Crystal & Symmetry & Method & Result \\
\hline
Ca₂Pd₃P₄ & #139 & r2SCAN & average Ca Bader charge 1.45 e; average Pd Bader charge -0.29 e; average P Bader charge -0.51 e \\
LaMg₂Sn & #123 & r2SCAN & average La Bader charge 1.00 e; average Mg Bader charge 0.57 e; average Sn Bader charge -2.14 e \\
Y₂PdPtSb₂ & #6 & r2SCAN & average Y Bader charge 1.75 e; average Pd Bader charge -1.06 e; average Pt Bader charge -1.49 e; average Sb Bader charge -0.48 e \\
WMoTeSeS₂ & #156 & r²SCAN+rVV10 & average W Bader charge 1.06 e; average Mo Bader charge 1.20 e; average Te Bader charge -0.29 e; average Se Bader charge -0.52 e; average S Bader charge -0.73 e \\
BaSrHfNbO₆ & #216 & r2SCAN & average Ba Bader charge 1.56 e; average Sr Bader charge 1.64 e; average Hf Bader charge 2.58 e; average Nb Bader charge 2.58 e; average O Bader charge -1.39 e \\
Ta₄Nb₃Cr & #123 & r2SCAN & average Ta Bader charge 0.00 e; average Nb Bader charge 0.09 e; average Cr Bader charge -0.26 e \\
Rb3YSb2O6 & P-3m1 & r2SCAN & average Rb Bader charge 0.83 e; average Y Bader charge 2.29 e; average Sb Bader charge 1.71 e; average O Bader charge -1.37 e \\
Sc3Rh5Pd2P2 & I4/mmm & r2SCAN & average Sc Bader charge 1.66 e; average Rh Bader charge -0.55 e; average Pd Bader charge -0.72 e; average P Bader charge -0.39 e \\
C₁₇H₁₂F₁₂N₁₂ & #82 & r²SCAN+rVV10 & average C Bader charge 0.76 e; average H Bader charge 0.12 e; average N Bader charge -0.52 e; average F Bader charge -0.67 e \\
TlAuSe & #51 & r²SCAN+rVV10 & average Tl Bader charge 0.56 e; average Au Bader charge -0.13 e; average Se Bader charge -0.44 e \\
PdAgAuIn & #216 & r2SCAN & average Pd Bader charge -0.35 e; average Ag Bader charge 0.11 e; average Au Bader charge -0.55 e; average In Bader charge 0.79 e \\
C₁₂H₁₄CdI₂N₂ & #15 & r²SCAN+rVV10 & average N Bader charge -1.20 e; average H Bader charge 0.16 e; average Cd Bader charge 1.00 e; average C Bader charge 0.02 e; average I Bader charge -0.58 e \\
double perovskite Sr₂CaReO₆ & - & r2SCAN & average Sr Bader charge 1.63 e; average Ca Bader charge 1.56 e; average Re Bader charge 2.85 e; average O Bader charge -1.28 e \\
KY3F10 & Fm-3m & r2SCAN & average K Bader charge 0.92 e; average Y Bader charge 2.41 e; average F Bader charge -0.82 e \\
TlMg(SO₄)₂ & #148 & r2SCAN & average Tl Bader charge 1.25 e; average Mg Bader charge 1.79 e; average S Bader charge 4.08 e; average O Bader charge -1.40 e \\
gallium fluoride & #227 & r2SCAN & average Ga Bader charge 2.24 e; average F Bader charge -0.75 e \\
Sr(NH3)2Br2 & C2/m & r²SCAN+rVV10 & average Sr Bader charge 1.61 e; average N Bader charge -1.22 e; average H Bader charge 0.40 e; average Br Bader charge -0.79 e \\
Sc₃RhS₆ & #148 & r2SCAN & average Sc Bader charge 1.86 e; average Rh Bader charge 0.65 e; average S Bader charge -1.04 e \\
Sc₂Hf₂N₃ & #12 & r2SCAN & average Sc Bader charge 1.66 e; average Hf Bader charge 1.32 e; average N Bader charge -1.99 e \\
Ni₂BiTe & #187 & r2SCAN & average Ni Bader charge -0.05 e; average Bi Bader charge 0.32 e; average Te Bader charge -0.21 e \\
FeSnF₄ & #15 & r²SCAN+U & average Fe Bader charge 1.61 e; average Sn Bader charge 1.62 e; average F Bader charge -0.81 e \\
GdNiSb₂ & #129 & r2SCAN & average Gd Bader charge 1.56 e; average Ni Bader charge -0.37 e; average Sb Bader charge -0.60 e \\
NbCr₃Ga₂C₂ & #156 & r2SCAN & average Nb Bader charge 1.16 e; average Cr Bader charge 1.05 e; average Ga Bader charge -0.51 e; average C Bader charge -1.64 e \\
Ru₂NbGa & #123 & r2SCAN & average Ru Bader charge -0.86 e; average Nb Bader charge 1.31 e; average Ga Bader charge 0.40 e \\
AmV(PO4)2 & C2/m & r²SCAN+U & average Am Bader charge 2.26 e; average V Bader charge 2.06 e; average P Bader charge 3.88 e; average O Bader charge -1.51 e \\
LaFe3Si2 & P63/mmc & r2SCAN & average La Bader charge 1.45 e; average Fe Bader charge -0.10 e; average Si Bader charge -0.58 e \\
Ba3AlS5 & I4/mcm & r²SCAN+rVV10 & average Ba Bader charge 1.49 e; average Al Bader charge 2.35 e; average S Bader charge -1.37 e \\
VAs & P-6m2 & r2SCAN & average V Bader charge 1.04 e; average As Bader charge -1.04 e \\
Ag₂PbIrCl₈ & #10 & r²SCAN+rVV10 & average Ag Bader charge 0.67 e; average Pb Bader charge 1.35 e; average Ir Bader charge 1.14 e; average Cl Bader charge -0.48 e \\
potassium permanganate & #62 & r2SCAN & average K Bader charge 0.91 e; average Mn Bader charge 2.07 e; average O Bader charge -0.75 e \\
BaMgSbF₇ & #14 & r2SCAN & average Ba Bader charge 1.76 e; average Mg Bader charge 1.79 e; average Sb Bader charge 2.26 e; average F Bader charge -0.83 e \\
LaCu₃P₂ & #12 & r2SCAN & average La Bader charge 1.63 e; average Cu Bader charge 0.16 e; average P Bader charge -1.06 e \\